Compound, Space group, Case, Functional, Result, observed
Ir1 La3 O7, "Cmcm, orthorhombic", -, r2SCAN, magnitude of the Ir spin magnetic moment with spin-orbit coupling 0.73 μB, -
Y2Hf2O7 pyrochlore, -, -, r2SCAN, calculated band gap 3.8 eV, -
Ni4Ta2O9, P-3c1, at 600 K, r2SCAN+U, frequency below which phonons contribute 50% of κL in 100 nm grains 66 cm⁻¹; frequency below which phonons contribute 90% of κL in 100 nm grains 185 cm⁻¹, -
F3 Ga1, "Cmcm, orthorhombic", electrons in the conduction band, r2SCAN + spin-orbit coupling, thermoelectric power at 600 K and a carrier density of 1e+18 cm⁻³ -498 μV K⁻¹; thermoelectric power at 600 K and a carrier density of 1e+19 cm⁻³ -302 μV K⁻¹; thermoelectric power at 600 K and a carrier density of 1e+20 cm⁻³ -127 μV K⁻¹, -
AgBiF4, P4/mmm, -, r2SCAN, Δa/a0 in percent at a ΔV/V0 of 1% 0.25; percent c-axis strain at 1% volumetric strain 0.51, -
O5 Pr2 S2 Ti2, "I4/mmm, tetragonal", electrons in the conduction band, HSE06, thermoelectric power at room temperature and a carrier density of 1e+18 cm⁻³ -560 μV K⁻¹; thermoelectric power at room temperature and a carrier density of 1e+19 cm⁻³ -362 μV K⁻¹; thermoelectric power at room temperature and a carrier density of 1e+20 cm⁻³ -171 μV K⁻¹; thermoelectric power at room temperature and a carrier density of 1e+21 cm⁻³ -30 μV K⁻¹, -
As1 Ca2 I1, "R-3m, rhombohedral", -, r2SCAN + spin-orbit coupling, thermoelectric power of the undoped crystal at 900 K with density-of-states scattering -880 μV K⁻¹, -
FeB-type MnB, "Pnma, orthorhombic", -, PBEsol, ρ(300 K) 25 uOhm cm, resistivity 57 μΩ cm (293 K)